{"compound": "TaTiMoRh", "space_group": "#99", "method": "HSE06", "remark": "without LO-TO splitting", "maximum zone-center phonon frequency (no LO-TO splitting) [cm^-1]": 304}
{"compound": "B19 MoPt", "system": "(010) in-plane biaxial strain of -0.8%", "method": "r2SCAN", "remark": "without LO-TO splitting", "maximum zone-center phonon frequency (no LO-TO splitting) [cm^-1]": 230}